Within Stillinger-Weber (force field), Hg2Zn4S3Se3 (space group P3m1) (+2% [0001] uniaxial strain) is found to have a softest optical mode frequency at q = 0 (negative if unstable) of 29.38 cm-1.
CdCo2P2 (space group I4/mmm) (under biaxial strain of +1.5% in the (100) plane, other dimensions fixed) was studied in GGA-PBEsol, where its near-Fermi-level density of states (DOS, window half-width ≈ 0.2 eV) equals 0.645 states/eV per atom, its strain-induced change in total energy equals 6.952 meV per atom and its avg. in-plane stress (+ = tension) equals 5.362 GPa.
SrCa3Au2Sb2 (space group P-4m2) was studied in PET-OMAD-S (machine-learned potential), where its volume equals 26.2 A^3/atom.
CsBe4P3 (space group P4/mmm) was studied in AK13, where its ε_∞ (isotropic average) equals 6.682 and its orientationally averaged refractive index in the long-wavelength limit equals 2.585.
CrB-type NbB ((010) plane strained biaxially by +4.5%) was studied in optB86b-vdW, where its near-Fermi-level density of states (DOS, window half-width ≈ 0.2 eV) equals 0.241 states/eV per atom, its average electron speed at the Fermi level equals 5.088 10⁵ m/s, its strain-induced change in total energy equals 80.78 meV per atom and its avg. in-plane stress (+ = tension) equals 23.26 GPa.
MnAg2AuS4 (space group I-42m) (under biaxial strain of +1% in the (001) plane, other dimensions fixed) was studied in r²SCAN, where its mean distance to the closest neighbouring atom equals 2.325 Å, its smallest first-neighbour distance of manganese equals 2.215 Å and its longest Mn bond length in the first coordination shell equals 2.215 Å.
Within r²SCAN, Ca3MgAs2N6 (space group P1) is found to have a crystal density of 3.672 g/cm^3, a mean distance to the closest neighbouring atom of 1.952 Å, a lattice parameter a of 5.087 Å, a b lattice parameter of 6.218 Å, a cell length c of 6.238 Å and an average distance from Mg to its 4 nearest neighbors of 2.141 Å.
Within r²SCAN, BaCdTe2 (space group I-4m2) is found to have an elastic constant C13 of 23.83 GPa, an elastic constant C33 of 68.75 GPa, an elastic constant C44 of 11.59 GPa, a Voigt-Reuss-Hill Poisson ratio ν_VRH of 0.315, a longitudinal wave velocity of the polycrystalline aggregate of 3.142 km s⁻¹ and a transverse acoustic velocity v_T in polycrystalline form of 1.633 km s⁻¹.
Within HISS, CuAgCdSnS2Se2 (space group P1) is found to have an electron effective mass of 0.15 m₀.
Within GGA-PBEsol, cubic Hf3N4 (space group I-43d) (+1.5% uniaxial strain along [110]) is found to have a calculated direct gap E_g,dir of 0.945 eV. As measured, unstrained Hf3N4 (cubic (c-Hf3N4), I-43d) has a band gap of 1.8 eV.
Within HSE, Cu2MgGeSe4 (space group I-4) is found to have a formation energy per atom of -0.62 eV atom⁻¹.
LiMgGaO3 (space group Imm2) was studied in HSE, where its volume equals 8.8 A^3/atom.
YPd (space group Cmcm) (same cell size and shape as YNi) was studied in r²SCAN, where its softest optical mode frequency at q = 0 (negative if unstable) equals 93.43 cm-1.
Within HSE12s, Tl2SrSnTe4 (space group I-42m) is found to have a calculated direct gap E_g,dir of 1.155 eV.
Ni3Cu2 (space group R-3m) (at 8 GPa) was studied in r²SCAN (remark: without LO-TO splitting), where its highest-frequency Γ mode without LO–TO splitting equals 303 cm-1.
Cr3W5 (space group Im-3m) was studied in HSE, where its near-Fermi-level density of states (DOS, window half-width ≈ 0.2 eV) equals 0.280 states/eV per atom, its G_H equals 177.7 GPa, its modulus of elasticity (Hill average) equals 447.8 GPa, its elastic constant C11 equals 587.6 GPa, its elastic constant C12 equals 173.0 GPa and its elastic constant C44 equals 160.3 GPa.
Within B1WC, TaNiGa (space group F-43m) ((001) plane strained biaxially by -2%) is found to have a volume of 14.7 A^3/atom.
Ca4TeSBr2 (space group P2/m) was studied in r2SCAN+D3(BJ)-ATM+SOC, where its formation energy per atom equals -1.91 eV atom⁻¹.
Within MACE-MPA-0 (machine-learned potential), BaAgZn2Ga (space group Imm2) (at 2 GPa) (remark: without LO-TO splitting) is found to have a highest-frequency Γ mode without LO–TO splitting of 156 cm-1.
BeCdSnSiP4 (space group I-4) was studied in DFT-LDA (remark: doubtful: it includes the strain energy of another functional's geometry), where its formation energy per atom equals -0.17 eV atom⁻¹.
MgPb2SnSe4 (space group C2/m) (at 3 GPa) was studied in rMS-RPBEl, where its calculated direct gap E_g,dir equals 0.548 eV.
Within HSE, Ca2N2S (space group C2/c) (-0.8% [010] uniaxial strain) is found to have a volume of 18.0 A^3/atom.
Within r²SCAN, Sr2SnO4 (space group Cmce) (at 10 GPa) is found to have a volume of 13.9 A^3/atom.
BaCa2La (space group P4/mmm) was studied in DFT-LDA (remark: doubtful: it includes the strain energy of another functional's geometry), where its formation energy per atom equals 0.09 eV atom⁻¹.